formula  space group  case  method  remark  result
zircon-type hafnium silicate  -  vacancy–N complex (VO–NO)  PBE0  the host may rearrange around N_O–v_O(+7); N_O–v_O(+7) may not be converged; N_O(+5) may not be converged; the host may rearrange around N_O(+5)  pairing energy (N_O (q = +5) + v_O (q = +2) -> (N_O-v_O) (q = +7), > 0 is attractive) -2.11 eV
strontium rhodium gallium antimonide Sr₂Rh₄GaSb₃  P-4m2  (001) slab, outermost layer a half layer of Sr, subsurface Sb  r²SCAN  -  vacuum work function 2.20 eV
ZrₓTa₁₋ₓC (x = 0.233)  Fm-3m  substitutionally disordered alloy  r²SCAN  -  alloy formation energy relative to the end members -15.4 meV/atom; alloy interaction parameter -0.172 eV per shared site; volumetric mass density 12.42 g/cm³; relative volume deviation from Vegard's law -0.4 %
I-copper tungsten sulfide  -  Cu self-interstitial (Cuᵢ)  HSE  -  E(1+/0) - E_VBM 1.88 eV; E_CBM - E(1+/0) 0.45 eV
o'-P2O5  Pnma  N on O's site, site 4c at 0.23 0.25 0.01  r2SCAN+rVV10 with HSE06 band edges  further charges may be stable  N_unpaired (q = 0) 1; N_unpaired (q = -1) 0.00
yttrium silver gallium sulfide YAg₂GaS₄  P1  Zr on the Y site (ZrY), site 1a at 0.38 0.59 0.97  HSE  -  E(1+/1-) - E_VBM 1.32 eV; E_CBM - E(1+/1-) 0.44 eV
rhombohedral yttrium oxyfluoride  -  Fe hopping between interstitial positions, 1+ charge state, unpaired electrons: 3  r²SCAN  -  2D migration barrier in the (0 0 1) plane 2.53 eV; upper-bound migration barrier for 3D percolation 3.27 eV
rhombohedral boron carbide  -  missing B atom (VB), site 18h at 0.17 0.83 0.14  r2SCAN with HSE06 band edges  -  E(1+/0) - E_VBM 0.71 eV; E_CBM - E(1+/0) 1.82 eV; E(0/1-) - E_VBM 1.47 eV; E_CBM - E(0/1-) 1.06 eV
silver zinc aluminum fluoride Ag₂ZnAlF₇  Imma  (001) slab, outermost layer F, subsurface 2 F, from the bulk band edges  HSE  -  electron affinity 4.31 eV
h-ZrRuP  P-62m  (0001) surface, ending in Ru3P2 over Zr3P  r²SCAN  -  vacuum work function 4.92 eV
cesium lead oxide Cs₄PbO₄  P2₁/c  (001) slab, outermost layer 2 Cs, subsurface O, from the bulk band edges  r2SCAN+rVV10  -  electron affinity 0.72 eV
zincblende cadmium telluride  -  B hopping between interstitial positions, 3+ charge state  RPA+ on HSE06's orbitals  this method missed its lab check  3D migration barrier 1.09 eV
beta-gallium oxide  -  Ti–Al complex (TiGa–AlGa)  HSE  -  pairing energy (Fermi level at the host's own trapped hole's level, > 0 is attractive) 0.01 eV; pairing energy (Fermi energy at mid-gap, > 0 is attractive) 0.01 eV; pairing energy (Fermi energy at the conduction band edge, > 0 is attractive) 0.03 eV; pairing energy (neutral defects, > 0 is attractive) 0.03 eV
monoclinic CuF2  P21/c  (100) surface, ending in F over Cu, from the bulk band edges  HSE  -  VBM depth below vacuum 9.01 eV
Ag₂ZnSiTe₄  I-4  missing Si atom (VSi), in the growth that favours it most  r2SCAN+rVV10 with HSE06 band edges  further charges may be stable  E_f(q = +2, E_F = E_VBM) 1.79 eV; E_f(q = +1, E_F = E_VBM) 2.18 eV; E_f(q = 0, E_F = E_VBM) 2.37 eV; E_f(q = -2, E_F = E_VBM) 3.38 eV; E_f(q = -3, E_F = E_VBM) 4.57 eV; E_f(q = -4, E_F = E_VBM) 6.18 eV
barium oxide Ba₄O₃  P-43m  small electron polaron  r2SCAN+rVV10  no self-trapped carrier was found  energy gain of the trapped state over the delocalized state 0.00 eV
europium palladium hydride Eu₂PdH₄  Pnma  (100) slab, outermost layer a half layer of Eu₂H₂, subsurface Eu, 3 H, Pd, Pd, 3 H, Eu and Eu₂H₂, from the bulk band edges  r²SCAN  The ionisation energy lies outside the usual range, so it may be wrong  electron affinity 1.27 eV
ordered Hf₀.₅Zr₀.₅O₂  Pc  W–La complex (WHf–LaHf), an ordered alloy  HSE  some electrons of La_Hf–W_Hf(-4) may be the host's own  metastable E(3-/4-) - E_VBM 5.00 eV; metastable E_CBM - E(3-/4-) 0.58 eV
La4As2O3S6  Iba2  (100) surface, ending in As (out of AsS) over S, S, S (out of AsS) and La, from the bulk band edges  r²SCAN  -  electron affinity 2.98 eV
SrGa4O7  C2/c  (110) surface, ending in GaO over O  r²SCAN  -  computed E_g,surf 2.48 eV
BaGeSiS₄  P2₁/m  As on the Ge site (AsGe)  HSE  further charges may be stable  E(1+/1-) - E_VBM 2.01 eV; E_CBM - E(1+/1-) 1.39 eV
scheelite-type sodium perrhenate(101) surface  -  outermost layer Na, subsurface O  r²SCAN  -  Δz of surface Na (positive away from the slab center) -0.37 Å
magnesium titanium nitride MgTiN₂  I4₁/amd  (001) slab, outermost layer N, subsurface MgTi  r²SCAN  -  surface energy γ 1.31 J m-2
PdGeSeS₂  C2/m  F on the Se site (FSe), in the growth that favours it most  r2SCAN+rVV10 with HSE06 band edges  -  formation energy with the Fermi level at midgap 1.78 eV
MgSe₂O₅ (magnesium diselenite)  Pbcn  (110) slab, outermost layer O, subsurface Mg  r²SCAN  -  Δz of surface O (positive away from the slab center) 0.20 Å
Cr-Fe-Al compound CrFe₃Al₂  Cmmm  (021) slab, outermost layer a half layer of Fe, subsurface Cr  r²SCAN  -  vacuum work function 3.98 eV
silver nickel rhodium fluoride Ag₂NiRhF₈  P2/m  (010) slab, outermost layer a half layer of NiF₂, subsurface Ag  r²SCAN  -  vacuum work function 6.51 eV
sinoite (disilicon dinitride oxide)  -  Ti on the Si site (TiSi)  DD-RSH-CAM  -  E(0/1-) - E_VBM 4.80 eV; E_CBM - E(0/1-) 3.33 eV
ordered CdTe₀.₂₅Se₀.₅S₀.₂₅(001) surface  I-42m  outermost layer a half layer of Cd, subsurface 2 Se, from the bulk band edges  r2SCAN+rVV10  -  VBM depth below vacuum 5.61 eV
Cr₂GaN MAX phase(10-10) surface  -  outermost layer Ga, subsurface 2 Cr  r²SCAN  -  Δz of surface Ga (positive away from the slab center) -0.05 Å
2H-molybdenum disulfide  P6₃/mmc  Mo-on-S antisite defect (MoS)  r2SCAN+rVV10 with HSE06 band edges  The perfect crystal gains by a distortion that a defect or a carrier set off in another calculation, so it is probably unstable at 0 K, and these numbers are for the undistorted form  E(1+/0) - E_VBM 0.51 eV; E_CBM - E(1+/0) 0.93 eV
copper magnesium titanium sulfide Cu₂MgTiS₄  I-42m  Ni on the Mg site (NiMg), in the growth that favours it most  r2SCAN with HSE06 band edges  -  formation energy with the Fermi level at midgap 0.44 eV